Simulation summary

DFT-r2SCAN predicts that In2La3Ba (Pm, no. 6) has a bulk modulus of 33 GPa.
DFT-r2SCAN predicts that Ba3LaIn4 (P4/mmm) has a bulk modulus of 29 GPa.
DFT-r2SCAN gives ordered Zr0.75Ti0.25Mn2 (P1, no. 1) a bulk modulus of 81 GPa.
DFT-r2SCAN predicts that YAg2InO4 (P-3m1) has a bulk modulus of 120 GPa.
DFT-r2SCAN gives Zn3Ca2Ge (Pmc2_1, no. 26) a bulk modulus of 56 GPa.
r2SCAN+rVV10 gives C12H24MnN10O10 (P-1) a bulk modulus of 20 GPa.
DFT-r2SCAN gives InRh5Mg6 (Immm, no. 71) a bulk modulus of 113 GPa.
DFT-r2SCAN gives In2AuMg6 (P-62m, no. 189) a bulk modulus of 51 GPa.
r2SCAN+U gives MoHf2Ba3O9 (C2/m, no. 12) a bulk modulus of 171 GPa.
DFT-r2SCAN predicts that RuSrAsF (P4/nmm, no. 129) has a bulk modulus of 84 GPa.
DFT-r2SCAN gives Pt6ZnGa (P4/mmm) a bulk modulus of 238 GPa.
DFT-r2SCAN predicts that Ni5U (F-43m, no. 216) has a bulk modulus of 189 GPa.